Calculated properties

CHCHC(C)CHCH(ads) → CHCHCCHCH(ads) + C(ads) on HfSi(210) with Si termination, indexed with axes b < c < a by harmonic transition-state theory on rev-vdW-DF2 (remark: this method missed its lab check on barriers; the surface itself rearranges) → log10 k_fwd (s⁻¹) at 200 °C 4.9, log10 k_fwd (s⁻¹) at 300 °C 6.3, log10 k_fwd (s⁻¹) at 400 °C 7.4, log10 of the reverse rate constant in s⁻¹ at 300 °C, per site at unit coverages 6.8
a-InGaZnO₄ (cooling rate 3 K/ps), Ga atom (bonded to 5 O; to 4 O without the defect; 3.79 Å from the defect) at an O vacancy holding two H (charge +2; as one H on metal and a hydroxyl; the missing O was bonded to 2 In and 2 Zn; nearest metals In at 2.1 Å, In at 2.1 Å, Zn at 2.2 Å, Zn at 2.5 Å and Ga at 3.4 Å) by DFT (r2SCAN) (remark: not checked against measurements; a learned potential made the glass; without the cell's charged background, about 0.2 eV higher per unit of positive charge; with the core hole its sign may differ) → Ga 1s BE shift (initial state only) vs. mean Ga BE of the defect-free film -0.04 eV, initial-state Ga 1s core-level shift (CLS) from the same atom's binding energy in the pristine structure 0.21 eV
Cu(CH3C(O)CHC(CH2)O)(acac) adsorbed on Al/Cu-terminated η2-CuAl(001) (axes b < c < a), acac: acetylacetonate by rev-vdW-DF2 → largest Cu-O bond length inside the adsorbate 2.19 Å
amorphous Ga-Zn oxide (Ga:Zn = 2:1), O atom (neighbours Ga at 1.84 Å (which has 5 O), Ga at 1.88 Å (4 O), Zn at 1.96 Å (4 O)), defect-free, quenched sample 7, 1 eV broadening, energy scale calibrated to ZnO's measured peak by r2SCAN with a full core hole (remark: such values missed their lab check; a learned potential made the glass) → oxygen K-edge XAS onset (0.25 Mb cross-section threshold) 532.71 eV, center of mass of the O K-edge XAS spectrum between 528 and 548 eV 538.79 eV, location of the 1st of 4 maxima in the O K-edge absorption cross-section 534.7 eV, position of the 2nd of 4 oxygen K-edge absorption peaks 538.2 eV, hν at O K-edge XAS peak 3 of 4 540.9 eV, location of the 4th of 4 maxima in the O K-edge absorption cross-section 546.4 eV
Ta2N (P-31m), Zr migration by the vacancy mechanism, on Ta's site, paired with a vacancy of Ta by RPBE on r2SCAN geometries (remark: the same calculation in r2SCAN missed its lab check) → Q at fixed vacancy concentration 3.43 eV
gaseous Fe(CO)4(N2), name: tetracarbonyl(dinitrogen)iron by binary-encounter-Bethe (BEB) theory on G0W0 levels//ωB97X-D3(BJ) (remark: not checked against measurements) → total electron-impact ionization cross section Q_ion(50 eV) 15.9 Å², total electron-impact ionization cross section Q_ion(70 eV) 18.0 Å², total electron-impact ionization cross section Q_ion(100 eV) 18.6 Å², total electron-impact ionization cross section Q_ion(200 eV) 16.4 Å², total electron-impact ionization cross section Q_ion(500 eV) 10.5 Å², total electron-impact ionization cross section Q_ion(1000 eV) 6.65 Å²
clean (100)-oriented TiN surface, F atom (bonded to C, and to Ti of the surface; one of 2 alike) of intact adsorbed hexafluorobutadiene, coverage 0.86 per nm² by PBEsol ΔSCF on r2SCAN+rVV10 geometries (remark: not checked against measurements; partly dissociated, with a bond stretched by over 18%; at best metastable, as a reacted form is lower) → core-level F 1s binding-energy shift (relative to F bonded to C in gaseous C4F6, which has several such atoms, after adding the adsorbate-free surface's work function) -6.44 eV
TS(Ga(C₂H₅)₃ + O → Ga(CH₃CH)(C₂H₅)₂ + OH, gas-phase abstraction), triplet path by ωB97X-D3(BJ) → length of the C-H bond being cleaved 1.29 Å, Mayer bond order of the breaking C–H bond 0.54, r_O–H (forming bond) 1.22 Å, forming-bond O-H Mayer BO 0.43
2H-MoSe2 (P63/mmc), interstitial Mn by hybrid DFT (HSE06) (remark: this charge state isn't settled) → shortest Mn–Se bond length, q = +2 2.57 Å, shortest Mn–Se bond length, q = +1 2.58 Å, shortest Mn–Se bond length, q = 0 2.56 Å, shortest Mn–Se bond length, q = -3 2.38 Å
the reaction IrF6* + B* → IrF5* + BF* on Ir(100) by optB88-vdW//rev-vdW-DF2 (remark: the same calculation in rev-vdW-DF2 missed its lab check) → E_act vs. separately adsorbed reactants 0.65 eV
wurtzite GaN (P63mc), Mn on Ga's site next to Sn on Ga's site, charge +1, spin 2, about C1 symmetry, nucleus: Ga with 4 N at 1.94 to 1.95 Å, 3.12 Å from the atom with the most spin, mean of 2 alike by PBEsol on HSE06 geometries → C_Q(⁶⁹Ga) 3.78 MHz, atomic spin population (Voronoi partitioning) 0.015 electrons
initially clean Cu(111) with 4.6 O atoms added per nm², recoil ejection of CuO from the surface, kick along the outward normal to the group CuO as a whole with ligands that it shared with its neighbours, which has 9 Cu-Cu and 2 O-Cu bonds to the surface and whose Cu lies 1.10 Å below the highest atom, 0.66 nm² cell at 0 K, one trajectory after a recoil of 7.869 eV by r2SCAN molecular dynamics → force on CuO at 128.42 fs (positive back toward the surface) 1.89 eV/Å, force on CuO at 180.31 fs (positive back toward the surface) 0.42 eV/Å
Ni(CH₂CHCH₂)₂(ads) → Ni(CH₂CHCH₂)(CH₂CHCH)(ads) + H(ads) on Si-terminated NiSi₂(111) at an H precoverage of 7.8 nm⁻², 1.15 nm² cell by harmonic transition-state theory on optB88-vdW//rev-vdW-DF2 (remark: the same calculation in rev-vdW-DF2 missed its lab check on clean surfaces' barriers; the barrier may be too high, as the path starts above the reactants' lowest state; the layer rearranges into a higher form than its reference, and a lower one may exist; may be too fast, as any rise to the separated fragments isn't counted) → log10(reaction probability per collision from the gas) at 300 °C, site blocking by the layer ignored -8.0
4H-carborundum (No. 186), Y at the C position, 4H polytype, quasi-cubic (k) C site, charge +2, 1 unpaired electron, Y relaxed off the site by HSE06 (partly with r2SCAN force constants) + T-matrix (remark: not checked against measurements; the defect's scattering is probably a little low; a charged defect's resonance can depend on the cell's size; leaves out scattering by the defect's spin or reorientation; from a small supercell, whose images affect the defect strongly) → lowest phonon scattering resonance frequency (sharp or broad) from phase-shift analysis 2.8 THz
Ge(100)-(2×1), with one OH and one H on each dimer, and every OH on the same side of the row, band of the rock of CH3 bonded to Si (mixed with the antisymmetric Si-C stretch of CH3 bonded to Si; the 3rd highest in wavenumber of 3 such; 2 modes per cell) at the reacting site after the step O-H* + SiMe3(NMe2) → O-SiMe3* + HNMe2, 1.3 nm² cell by r2SCAN+rVV10 (remark: not checked against measurements; the product may have lower forms) → absolute IR intensity A per cell (E-field perpendicular to the surface) 0.1 km/mol
near-interface N_O in an a-Al₂O₃/a-InGaZnO₄ stack, 2.7 Å into the amorphous InGaZnO4 from interface 2 by HISS (remark: one site in one model; shallow levels aren't counted; the defect moves or rebonds away from this site; includes a wider rearrangement of the stack; a more oxidized form may be more stable) → stable defect charge at E_F − E_V = 0, with E_V that of a-InGaZnO₄ 5 e